Calculated properties

compound; symmetry; system; theory; e²qQ/h for ⁶⁹Ga [MHz]; spin density integrated over the atom's Voronoi cell [electrons]
wurtzite GaN; P6₃mc; Ca_{Ga}-Mg_{Ga} complex, charge 0, spin 1, about C1 symmetry, nucleus: Ga with 4 N at 1.93 to 1.95 Å, 5.38 Å from the atom with the most spin; PBEsol on HSE06 geometries; 12.5; -0.002